First-principles data

Crystal  Case  Functional  Remark  (1+/0) defect level above the top of the valence band [eV]  (1+/0) defect level below the bottom of the conduction band [eV]
GaAs  interstitial nickel atom, net spin 1 μB at charge +1 and 0 μB at charge 0, in a metastable form at charge 0  HISS  this method missed its lab check  1.00  0.72